Simulation summary

| crystal | system | theory | remark | log10 of the reactive sticking coefficient at 300 °C |
|---|---|---|---|---|
| the reaction Mo((CH3)3CN)2(N(CH3)2)2* → Mo((CH3)3CN)2(CH3NCH2)(N(CH3)2)* + H* on Mo(321) precovered with 5.4 Al per nm² | 1.67 nm² cell | harmonic transition-state theory on RPBE//rev-vdW-DF2 | may be too fast, as any rise to the separated fragments isn't counted | -24.0 |